Computed values

crystal  case  functional  remark  result
SiO₂(101) (α-cristobalite, 4.9 single silanols/nm²)  loss peak (mostly the bend of OH bonded to In and Si) in the infrared difference spectrum (after less before, reacting groups only, field normal to the surface, 20 cm-1 line width) of the step In-O-H* + HfCl4 → In-O-HfCl3* + HCl (earlier: InMe3 binds at O-H and loses Me as CH4, then H2O replaces the grafted group's Me with OH, releasing CH4 (twice)), slab model with a cell area of 1.6 nm²  r²SCAN+rVV10  such values missed their lab check in r2SCAN+rVV10; the product may have lower forms  harmonic wavenumber 1112 cm-1
H-terminated Si(100)-(2×1) (one H per dimer atom)  band of the wag of H bonded to two B (mixed with the motion of the slab's own bonds; Si-B stretch of BH bonded to B and Si; the lower in wavenumber of 2 such; one mode per cell) at the reacting site after the step Si-H* + B2H6 → Si-B2H5* + H2, slab model with a cell area of 1.2 nm²  r²SCAN+rVV10  the product may have lower forms  harmonic wavenumber 487 cm-1; harmonic wavenumber with D in place of H 418 cm-1